DFT results

| Compound | Symmetry | System | Method | Remark | Result |
|---|---|---|---|---|---|
| ferroelectric orthorhombic hafnium(IV) oxide | - | $\mathrm{O_{i}}$ center, net spin moment: 0 μB for charge 0, 1 μB for charge -1 | HSE06 | a lower electronic state was found; one charge is never the lowest (negative U); from an extrapolated curve; such barriers missed their lab check, and real ones can be far lower | classical activation energy for electron capture at charge 0, from the CC diagram 0.05 eV; activation barrier for capture of an electron at charge 0, Marcus model 0.00 eV; Marcus barrier for hole capture in charge state -1 0.02 eV |
| wurtzite GaN | P63mc | Si on Ga's site next to interstitial H, net spin 1 μB at charge +1 and 0 μB at charge 0 | r2SCAN | one charge is never the lowest (negative U); the pair isn't bound at some charges; such barriers missed their lab check, and real ones can be far lower | classical activation energy for electron capture at charge +1, from the CC diagram 0.05 eV; activation barrier for capture of an electron at charge +1, Marcus model 0.07 eV; classical hole trapping barrier from configuration-coordinate potential energy curves, defect charge 0 before capture 0.01 eV; Marcus barrier for hole capture in charge state 0 0.01 eV |
| 4H-carborundum | #186 | $\mathrm{Mg_{Si}}$-$\mathrm{B_{Si}}$ complex, both defects at cubic (k) sites of the Si sublattice, net magnetic moment 2 μB when the charge is +1 and 3 μB when it is 0 | HSE06 | the spin is unsure; a lower electronic state was found; from an extrapolated curve; such barriers missed their lab check, and real ones can be far lower | classical activation energy for electron capture at charge +1, from the CC diagram 0.10 eV |
| beta-Ga2O3 | C2/m | Ca on Ga's site next to a vacancy of O, on the Ga site with 4 O neighbours at a mean 1.84 Å and the O site with 3 Ga neighbours at a mean 1.91 Å, net spin 2 μB at charge +3 and 1 μB at charge +2 | HSE06 | the carrier changes its orbital on the way; from an extrapolated curve; such barriers missed their lab check, and real ones can be far lower | classical activation energy for electron capture at charge +3, from the CC diagram 1.13 eV; activation barrier for capture of an electron at charge +3, Marcus model 1.46 eV |